* ordered Hf0.5Ti1.5Cu [No. 99]: OFR2 calculated band gap 0.00 eV
* ordered Ti0.75Hf0.25 [No. 38]: PET-OMat-S (machine-learned potential) volume per atom 18.7 Å³ per atom
* ordered YSi0.75Ge0.25 [No. 8]: PBEsol (remark: without LO-TO splitting) highest optical phonon frequency at Γ 339 1/cm
* Sc3SeS2 [No. 63]: r²SCAN+rVV10 (remark: doubtful: it includes the strain energy of another functional's geometry) enthalpy of formation -2.03 eV atom⁻¹
* Pb4ZnS2Te3 [No. 160]: LDA directional harmonic mean hole mass ⟨1/mh*⟩⁻¹ 0.718 m_e
* Pt2CuGa [No. 65]: r²SCAN DOS within ~0.2 eV of EF 0.288 states/eV per atom, average electron speed at the Fermi level 8.045 10⁵ m/s, Hill shear modulus 69.20 GPa, Young's modulus (Voigt–Reuss–Hill average) 187.2 GPa, intraband plasma frequency ωp (isotropic average) 6.226 eV, direction-averaged ρλ 10.85 10⁻¹⁶ Ω m²
* TaP4 [No. 15]: PBEsol ρ(300 K) 25.1 μΩ-cm
* In2Ga4AlN7 [Imm2]: PBEsol polycrystalline longitudinal sound velocity 6.845 km s⁻¹, shear sound speed (polycrystalline) 3.735 km s⁻¹, ΘD (elastic) 537.1 K
* Sc3AgGa5 [No. 189]: r²SCAN+D3(BJ) DOS within ~0.2 eV of EF 0.405 states/eV per atom
* ScY2N3 [Immm]: PET-OMat-S (machine-learned potential) compression modulus 163 GPa
* Rb2SeO2F4 [No. 139]: r²SCAN static dielectric constant 5.0
* Si7C [No. 115]: GFN1-xTB (tight binding) volume per atom 18.8 Å³ per atom
* VZn3 [No. 225]: SevenNet-0 (machine-learned potential) lowest zone-center optical phonon frequency (negative if imaginary) 112.3 1/cm
* In3Ga2P2Sb3 [No. 160], uniaxially strained by +1% along [0001]: r²SCAN+D4 volume per atom 28.7 Å³ per atom
* Zr4AuInN2 [No. 187]: LDA volume per atom 16.3 Å³ per atom
* In2AlGaTe4 [P1]: PET-OMat-S (machine-learned potential) (remark: without LO-TO splitting) highest optical phonon frequency at Γ 305 1/cm